Computed values

## Gd2SnS2Br4 (P-3m1)
r²SCAN+rVV10 results
enthalpy of formation: -1.74 eV/atom

## cubic TaIrGe (No. 216)
r²SCAN results
enthalpy of formation: -0.70 eV/atom